{"compound": "SiHCl3/h-BN (freestanding monolayer)", "system": "coverage 0.74 per nm², intact", "method": "r2SCAN+rVV10", "shortest nonbonded distance from adsorbate Cl to surface B [Å]": 3.59, "largest change in Si-Cl bond length on adsorption [Å]": 0.001, "largest change in Si-H bond length on adsorption [Å]": 0.000}